Simulation summary

delta-Al3Ni2 in P-3m1, +2.25% shear strain between [0001] and [11-20]
functional: DFT (r2SCAN)
mean nearest-neighbour (NN) spacing: 2.414 Å
min. Ni–1NN distance: 2.410 Å
longest Ni bond length in the first coordination shell: 2.731 Å

Mg2CdHgSe4 in Pm, under biaxial strain of +1.5% in the (100) plane, other dimensions fixed
functional: DFT (r2SCAN)
mean nearest-neighbour (NN) spacing: 2.614 Å
min. Hg–1NN distance: 2.656 Å
longest Hg bond length in the first coordination shell: 3.223 Å